Calculated properties

compound	symmetry	method	result
ScZr2Co	P4mm	DFT-r2SCAN	Sc local moment -0.14 μ_B; Co local moment 1.45 μ_B
FeIr2Zn	P4/mmm	DFT-r2SCAN	Fe local moment 3.42 μ_B; Ir local moment 0.54 μ_B
CoSn3	P2_1/m	DFT-r2SCAN	Co local moment 1.01 μ_B
BaRu2Xe5F22	Fmmm	DFT-r2SCAN	Ru local moment 1.61 μ_B
Ca2NiRh4Sb3	P-4m2	DFT-r2SCAN	Ni local moment 0.77 μ_B
K3WBr2Cl6	C2/m	r2SCAN+U+rVV10	W local moment 0.65 μ_B
Ba2LuO4	I4/mmm	DFT-r2SCAN	Lu local moment 0.13 μ_B
AgCu7F12	Im-3	DFT-r2SCAN	F local moment 0.06 μ_B
Hf6Co5Pt	Cmmm	DFT-r2SCAN	Pt local moment 0.15 μ_B
CsCoRe2O8	C2/m	r2SCAN+U	Co local moment 1.93 μ_B
Ti3Au2Al	P4/mmm	DFT-r2SCAN	Al local moment -0.04 μ_B
CuFeCrO4	P4_122	r2SCAN+U	Cu local moment -0.68 μ_B; Fe local moment 3.72 μ_B; Cr local moment -2.33 μ_B